DFT results

According to harmonic transition-state theory on r2SCAN+rVV10//rev-vdW-DF2, the O₂* → 2 O* step over Ru(0001) with ethylcyclopentadienyl (EtCp) preadsorbed at 1.9 ligands/nm² (1.59 nm² cell) (remark: the same calculation in rev-vdW-DF2 missed its lab check on clean surfaces' barriers; any barrier to entering the layer is left out; no saddle, as the path falls straight to the products) has a log10(reaction probability per collision from the gas) at 300 °C, site blocking by the layer ignored of 0.0.